Calculated properties

According to BEEF-vdW, ZrSn2PtSe8 (C2, monoclinic) (remark: doubtful: it includes the strain energy of another functional's geometry) has a ΔHf of -0.53 eV atom⁻¹. At the r2SCAN+rVV10 level, the (10-10) surface plane of ordered Sn0.25Ge0.75 (R-3, rhombohedral) (9.0 Å thick layer) shows a vacuum work function of 4.49 eV. According to PET-OMat-S (machine-learned potential), neutral antisite tungsten on the aluminum sublattice (W_Al) in Ti2WAl (Fm-3m, cubic) (pure-element reservoirs, 32-atom supercell) has a ΔEf of 1.28 eV. According to HISS, a neutral La vacancy in Ca2La4As3N2 (I4/mmm) (33-atom cell) has a density of states within about 0.4 eV of the Fermi energy of 0.008 states/eV per atom.